compound & symmetry & case & theory & result \\
\hline
WMo2S4Te2 & Cm & +1% uniaxial strain along [010] & PET-OMat-S+D3(BJ) (machine-learned potential) & strain energy 1.083 meV/atom; σ (uniaxial, tension positive) 1.690 GPa \\
ordered Sn0.25Si0.25Ge0.5 & Pmm2 & -2.4% uniaxial deformation along [100], cell otherwise fixed & HSE06 & strain energy 6.518 meV/atom; σ (uniaxial, tension positive) -3.575 GPa \\
HfAl5 & Cmmm & uniaxially strained by +2% along [001] & PET-OMat-S (machine-learned potential) & strain energy 2.458 meV/atom; σ (uniaxial, tension positive) 2.382 GPa \\
cinnabar-type CdTe & P3121 & +1% uniaxial strain along [1-100] & PBEsol & strain energy 0.328 meV/atom; σ (uniaxial, tension positive) 0.428 GPa \\
B3 beryllium telluride & - & applied [110]–[001] shear of +3.38% & r2SCAN & strain energy 4.212 meV/atom; shear stress component 1.760 GPa \\
Sc2InN3 & I4/mmm & +2.25% (001) biaxial strain, out-of-plane dimension fixed & r2SCAN & strain energy 15.96 meV/atom; mean in-plane normal stress in the tension-positive convention 9.405 GPa \\
ordered Al0.5In0.5N & P-4m2 & uniaxially strained by +3% along [100] & r2SCAN+D3(BJ) & strain energy 7.896 meV/atom; σ (uniaxial, tension positive) 6.521 GPa \\
GaBNP & P3m1 & (0001) biaxial strain, ε = -2.4% & PET-OMat-S (machine-learned potential) & strain energy 17.43 meV/atom; mean in-plane normal stress in the tension-positive convention -10.07 GPa \\